- sodium titanium oxide (Na₂Ti₆O₁₃) in C2/m, No. 12, evaluated at temperature T = 300 K: r2SCAN phonon thermal conductivity in the a direction inside one 100 nm grain 1.2 W/m-K, b-axis lattice thermal conductivity of a single 100 nm grain 2.5 W/m-K, single-grain lattice thermal conductivity κ_l (c axis, 100 nm grain) 2.1 W/m-K
- S₅SeSr₆ in C2/m, No. 12, evaluated at temperature T = 600 K: r2SCAN+rVV10 phonon thermal conductivity in the a direction inside one 100 nm grain 2.6 W/m-K, b-axis lattice thermal conductivity of a single 100 nm grain 2.5 W/m-K, single-grain lattice thermal conductivity κ_l (c axis, 100 nm grain) 2.7 W/m-K
- Ba2La4CuPtO10 in Cmmm, at 600 K: r2SCAN phonon thermal conductivity in the a direction inside one 100 nm grain 1.4 W/m-K, b-axis lattice thermal conductivity of a single 100 nm grain 1.4 W/m-K, single-grain lattice thermal conductivity κ_l (c axis, 100 nm grain) 1.6 W/m-K
- NiGaAlO4 in Imma, at 600 K: r2SCAN+U phonon thermal conductivity in the a direction inside one 100 nm grain 8.8 W/m-K, b-axis lattice thermal conductivity of a single 100 nm grain 11 W/m-K, single-grain lattice thermal conductivity κ_l (c axis, 100 nm grain) 9.3 W/m-K
- BN in P-6m2, No. 187, evaluated at temperature T = 300 K: r2SCAN+rVV10 phonon thermal conductivity in the a direction inside one 100 nm grain 160 W/m-K, b-axis lattice thermal conductivity of a single 100 nm grain 160 W/m-K, single-grain lattice thermal conductivity κ_l (c axis, 100 nm grain) 3.7 W/m-K
- K6MnSe4 in P63mc, at 300 K: r2SCAN+rVV10 phonon thermal conductivity in the a direction inside one 100 nm grain 0.77 W/m-K, b-axis lattice thermal conductivity of a single 100 nm grain 0.77 W/m-K, single-grain lattice thermal conductivity κ_l (c axis, 100 nm grain) 0.84 W/m-K
- GeTeSe in P21/m, at 600 K: r2SCAN+rVV10 phonon thermal conductivity in the a direction inside one 100 nm grain 0.35 W/m-K, b-axis lattice thermal conductivity of a single 100 nm grain 1.2 W/m-K, single-grain lattice thermal conductivity κ_l (c axis, 100 nm grain) 0.40 W/m-K
- MgMnO₆Si₂ in C2/c, No. 15, evaluated at temperature T = 300 K: r2SCAN+U phonon thermal conductivity in the a direction inside one 100 nm grain 3.0 W/m-K, b-axis lattice thermal conductivity of a single 100 nm grain 2.3 W/m-K, single-grain lattice thermal conductivity κ_l (c axis, 100 nm grain) 5.4 W/m-K
- Ba3LaRhO6 in R-3c, at 300 K: r2SCAN phonon thermal conductivity in the a direction inside one 100 nm grain 2.7 W/m-K, b-axis lattice thermal conductivity of a single 100 nm grain 2.7 W/m-K, single-grain lattice thermal conductivity κ_l (c axis, 100 nm grain) 4.3 W/m-K
- gallium sulfide (GaS) in C2/m, No. 12, evaluated at temperature T = 300 K: r2SCAN+rVV10 phonon thermal conductivity in the a direction inside one 100 nm grain 2.2 W/m-K, b-axis lattice thermal conductivity of a single 100 nm grain 14 W/m-K, single-grain lattice thermal conductivity κ_l (c axis, 100 nm grain) 3.1 W/m-K
- scandium molybdenum oxide (ScMoO₄) in Pbcn, No. 60, evaluated at temperature T = 600 K: r2SCAN+U phonon thermal conductivity in the a direction inside one 100 nm grain 2.8 W/m-K, b-axis lattice thermal conductivity of a single 100 nm grain 3.3 W/m-K, single-grain lattice thermal conductivity κ_l (c axis, 100 nm grain) 3.1 W/m-K
- niobium oxide (NbO₂) in C2/m, No. 12, evaluated at temperature T = 600 K: r2SCAN phonon thermal conductivity in the a direction inside one 100 nm grain 3.5 W/m-K, b-axis lattice thermal conductivity of a single 100 nm grain 4.8 W/m-K, single-grain lattice thermal conductivity κ_l (c axis, 100 nm grain) 3.1 W/m-K